[PET-MAD-S 1.6+D3(BJ) (machine-learned potential)] ordered Ga0.25Al0.75N in R3m: volume per atom = 11 Å^3/atom
[HSE06 hybrid DFT] CdInGaTe4 in I-4: volume per atom = 34 Å^3/atom